Computed values

- GaN, Co$_\text{Ga}$ center, charge +1, spin 5/2, about C3v symmetry, nucleus: Ga with 4 N at 1.94 to 1.95 Å, 4.51 Å from the atom with the most spin, mean of 3 alike: HSE quadrupole coupling eQVzz/h of ⁶⁹Ga -2.26 MHz, field-gradient asymmetry η 0.37, net spin on the atom (in its Voronoi cell) 0.000 electrons